1. InAl3PAs3 (Pmm2): HSE12s theoretical smallest direct gap 1.980 eV